AlMe3 adsorbed on α-cristobalite SiO2(101) with 4.9 Cl per nm² (coverage 0.61 per nm², reacted: split into AlC2H6Cl (with Cl from the surface, unbound) and CH3 (on Si), 1 Al-C bond opened) was studied in HSE06-D3//r2SCAN+rVV10 (remark: not checked against measurements; counts from the monomer, though the vapour can be largely dimers; other products may be lower), where its reactive adsorption energy from the gas (negative if exothermic) equals -1.54 eV. NF3 adsorbed on Si(111), with one H on each top Si atom (coverage 0.87 per nm², reacted: split into NF2 (on Si) and F (on Si), 1 F-N bond opened) was studied in HSE06-D3//r2SCAN+rVV10 (remark: not checked against measurements; other products may be lower), where its reactive adsorption energy from the gas (negative if exothermic) equals -2.23 eV.